Calculations on substitutional Cu on Al sites at the RuAl(110)/TiN(111) interface (Ti-terminated TiN) (most stable site, one solute atom per 1.64 nm², matched at 13:21 surface cells, rotated by 11.3°, TiN strained by 1.7% and -1.2%) with r2SCAN (remark: an idealized interface, with no sites tried inside the TiN) yield a Voronoi volume of the Cu solute of 14.2 Å³.